Calculated properties

We ran HSE06 hybrid DFT on Al_Ti-H_i in rutile TiO2 (charge -1, spin 1/2, about C1 symmetry, nucleus: Ti with 6 O at 1.87 to 2.05 Å, 2.89 Å from the atom with the most spin) (remark: hardly checked against measurements for such a metal; much of the isotropic part may be the PAW potential's error; the orbital term is left out, and may be large) and found that its ⁴⁷Ti Fermi contact term a_iso is 0.90 MHz.